Computed values

## O-site N in amorphous Ga-Zn mixed oxide ([Ga]:[Zn] = 1:2), O site with d(O–Ga) = 1.85 Å and d(O–Zn) = 2.01, 2.01, 2.10 Å in the defect-free cell, ε_F at CBM, μ = ½E(N2) and ½E(O2)
r2SCAN meta-GGA results
remark: a learned potential made the glass; not checked against measurements, and a related check on crystals missed; a single hole may be bound too weakly; one site in one model; may include the glass's own relaxation
formation energy in charge state 0: 4.64 eV

## Al(CH3)2 adsorbed on (111)-oriented, Al/Sc-terminated Al3Sc after prior adsorption of 5.2 I atoms per nm², slab area 1.16 × 10⁻¹⁴ cm² per cell
r²SCAN+rVV10//rev-vdW-DF2 results
remark: the same calculation in rev-vdW-DF2 missed its lab check on clean surfaces; the layer rearranges into a higher form than its reference, and a lower one may exist
ΔE_f (vs. Al(s), CH4(g), H2(g)): 0.67 eV
E_ads − E_ads(clean surface), positive if weaker: 0.34 eV

## AlH(EtCp) adsorbed on Al-terminated NiAl(100)
optB88-vdW//rev-vdW-DF2 results
remark: the same calculation in rev-vdW-DF2 missed its lab check; an adsorbate's ring lies on the surface, and has nearly left its metal; some starts fell apart, so it may be short-lived
ΔE_f (vs. Al(s), CH4(g), H2(g)): 4.46 eV

## O-site F in amorphous In-Ga mixed oxide ([In]:[Ga] = 1:5), O site, pre-defect bonds to Ga of 1.84/1.90/1.98 Å, E_F = E_C, vs. ½F2 and ½O2
r2SCAN meta-GGA results
remark: a learned potential made the glass; not checked against measurements; one site in one model
formation energy in charge state +1: -0.57 eV